Computed values

Q: What does HISS give for Ge on Hf's site near the interface of monoclinic HfO2(001) on amorphous SiO2 (0.5 Å into the monoclinic HfO2 from interface 2, at a site bonded to 7 O) (remark: one site in one model; shallow levels aren't counted)?
A: The favored charge state at E_F = E_V of monoclinic HfO2 is 2 e and the stable charge state for a Fermi level at the conduction band bottom of monoclinic HfO2 is -2 e.